Computed values

compound; case; functional; remark; anion-aligned VBM shift from the wurtzite film [eV]; E_CBM − E_CBM(wurtzite film), aligned at the anions [eV]
layered hexagonal AlN doped with 33.3 cat% Y, held flat; ε_xx = ε_yy = +3% referred to the wurtzite phase's (0001) plane, one SQS realization, Al32Y16N48; HSE06 on r²SCAN+rVV10 geometries; not checked against measurements; 0.87; -0.31